Computed values

| Formula | Symmetry | Case | Method | Remark | Result |
|---|---|---|---|---|---|
| chalcopyrite P2SiZn | - | Sb-for-Zn substitution (Sb_Zn), substituted fraction x = 1/10 | HSE06 | doubtful: it includes the strain energy of another functional's geometry | ΔE_sub 4.06 eV |
| Au5In3 | Cmcm | neutral H interstitial, 32-atom cell | HSE06 | - | density of states within about 0.4 eV of the Fermi energy 0.280 states/eV per atom |
| hexagonal Al3La3RhSn2 | P-62m | (10-10) face, 12.9 Å thin film | PBEsol | - | surface energy 0.95 J m⁻² |
| hexagonal AgAl2PtTi2 | P-6m2 | - | EAM (force field) | - | Voigt–Reuss–Hill shear modulus 25.24 GPa; E_VRH 69.70 GPa; elastic tensor component C11 151.4 GPa; elastic tensor component C12 90.69 GPa; elastic tensor component C13 55.19 GPa; elastic tensor component C33 172.0 GPa |